Calculated properties

According to transition-state theory on r2SCAN+rVV10, the reaction O-H* + MoF6 → O-MoF5* + HF on GaN(0001) surface terminated by OH on three quarters of the top Ga and by H2O on the remaining quarter (surface cell area 1.05 nm², p = 10 Pa) (remark: this method missed its lab check on sticking probabilities; a higher saddle may lie on the way; includes a surface proton's move; the polar slab has an unscreened field; the slab has a lower form) has a log10 of the net rate per site in s⁻¹, ignoring competing reactions (150 °C) of 3.2, a log10 of the net rate per site in s⁻¹, ignoring competing reactions (250 °C) of 4.2, a log10 of the net rate per site in s⁻¹, ignoring competing reactions (350 °C) of 4.2 and a log10 of the net rate per site in s⁻¹, ignoring competing reactions (450 °C) of 4.1.
At the transition-state theory on r2SCAN+rVV10 level, the reaction [C6H6N]* + MoCl5 → Cl* + [C6H6N]MoCl4 at a full inhibitor layer of aniline (bound by aniline + OH* → C6H6N* + H2O; 4.9 per nm²), less one molecule per cell, on hydroxylated (0001) surface of wurtzite ZnO with 5.6 bridging OH groups per nm² (surface cell area 1.44 nm², p = 10 Pa) (remark: not checked against measurements; from a constrained structure, not a true saddle; in the adsorbed product the ligand only bridges to the surface; its electronic state is in doubt; other bonds change too; the adsorbed precursor is ionized, so this holds only at about one per cell; the polar slab has an unscreened field; the reference layer relaxed to a lower form; with estimated vibrations) shows a log10 of the net rate per site in s⁻¹, ignoring competing reactions (250 °C) of -3.8, a log10 of the net rate per site in s⁻¹, ignoring competing reactions (400 °C) of -3.1 and a log10 of the net rate per site in s⁻¹, ignoring competing reactions (550 °C) of -2.6.
According to transition-state theory on r2SCAN+rVV10, the reaction AlHMe2 → AlMe2* + H* (AlHMe2 = hydridodimethylaluminium) at a full inhibitor layer of butanethiol (bound by BuSH → C4H9S* + ½ H2; 6.1 per nm²) on pristine Cu(111) (surface cell area 1.48 nm², p = 10 Pa) (remark: not checked against measurements; assumes that the H is carried off; from a constrained structure, not a true saddle; the top may be a constrained point on the way into the layer; with estimated vibrations) has a log10 of the net rate per site in s⁻¹, ignoring competing reactions (150 °C) of -22.4, a log10 of the net rate per site in s⁻¹, ignoring competing reactions (250 °C) of -18.0 and a log10 of the net rate per site in s⁻¹, ignoring competing reactions (350 °C) of -15.1.
At the transition-state theory on r2SCAN+rVV10 level, the reaction Ru(EtCp)(NC4H4) → Ru(EtCp)* + NC4H4* (Ru(EtCp)(NC4H4) = (ethylcyclopentadienyl)(pyrrolyl)ruthenium) on pristine Pt(111) (surface cell area 1.07 nm², p = 10 Pa) (remark: this method missed its lab check on sticking probabilities; a lower, reacted state exists; its electronic state is in doubt; with estimated vibrations) shows a log10 of the prefactor of the reaction from the adsorbed state in s⁻¹ (250 °C) of 13.2 and a log10 of the rate constant of the reaction from the adsorbed state in s⁻¹ (250 °C) of 7.6.